In-site-doped In₂O₃ (Ia-3) with [Te]/([Te] + [In]) = 3.12% (9.5×10²⁰ cm⁻³) (r2SCAN cell dimensions of the dopant-free crystal, periodic neutral dopants on 6-coordinate sites with O ligands, local point group 3, spin-orbit effects excluded) was studied in HSE06 on r2SCAN geometries (remark: not checked against measurements; another form is close in energy, and other methods may prefer it), where its calculated mean Te s-like gap-state energy above the VB edge equals 1.20 eV, its calculated minimum energy of the Te s in-gap band above the VBM equals 1.18 eV, its calculated Te s in-gap band maximum above the valence-band maximum equals 1.20 eV, its Te s gap-state filling equals 100 % and its share on Te of the Te s level in the gap equals 25 %.